First-principles data

the aqueous cleavage of the Ge-N bond of GeF3-NHGe(OH)3 (a cluster model of the oxidised surface of a nitride of Ge) by H3PO4, 3 further explicit waters, etchant at 1 mol/L, associative path; ωB97M-V/SMD//B3LYP-D4 (remark: this method missed its lab check); electronic energy of the fourth transition state relative to the separated reactants (H transfer): -154.8 kJ/mol; electronic energy of the fourth intermediate relative to the separated reactants (adduct): -160.7 kJ/mol; electronic energy of the fifth transition state relative to the separated reactants (Ge-N breaks): -95.9 kJ/mol; electronic energy of the product complex relative to the separated reactants: -137.1 kJ/mol
cleavage of the In–O bond of In(OH)2(H2O)–OSi(OH)3, a molecular model of indium silicate, by H2O2 in aqueous solution with retention of the O–O linkage, microsolvated by 3 extra waters, 1 mol/L etchant, metal binds the entering ligand first; ωB97M-V/SMD//B3LYP-D4 (remark: this method missed its lab check; a structure keeps a stray imaginary mode; includes the metal's uptake of water; the metal may hold too few waters; forms with a further bridge, which can be much lower, were left out); electronic energy of the fourth transition state relative to the separated reactants (In-O breaks): -65.8 kJ/mol